Computed values

Task: estimate the r2SCAN+U result for Pb2CrVO6 in P2_1/m.
Answer: largest atomic moment 2.37 μB and magnetisation 0.25 T

Q: What does r2SCAN+rVV10 give for Cs2CrAs2 in Amm2?
A: The density is 4.57 g/cm³ and the cohesive energy is 2.82 eV/atom.